DFT results

When Hf<sub>2</sub>Zr<sub>4</sub>PtAu<sub>3</sub>Ni<sub>2</sub>Al<sub>6</sub> [#8] is calculated with PBEsol, the energy of formation is -0.74 eV/atom.
We ran HSE06 on Ba<sub>4</sub>Au<sub>2</sub>O [#139] (remark: doubtful: it includes the strain energy of another functional's geometry) and found that its energy of formation is -1.11 eV/atom.